Calculated properties

formula & system & functional & remark & shortest edge length of the pseudo-cubic unit cell [angstrom] & intermediate axis length of the pseudocubic unit cell [angstrom] & longest cell edge in the pseudocubic setting [angstrom] \\
\hline
antipolar o-Hf0.5Zr0.5O2 (Pbca) with 6.25% Sc cation substitution compensated by 1.56% vacancies on the O sublattice & in-plane cell vectors of the polar phase's (001) plane scaled by -3% biaxial strain, own orientation of lowest energy, one special quasi-random Hf15Zr15Sc2O63 cell & DFT-PBEsol & not checked against measurements & 4.883 & 5.076 & 5.276 \\
monoclinic (P21/c) ZrO2 with S on 6.25% of the anion sites & Zr32O60S4 periodic cell, no epitaxial constraint, relaxed lattice & DFT-PBEsol & not checked against measurements & 5.176 & 5.226 & 5.303 \\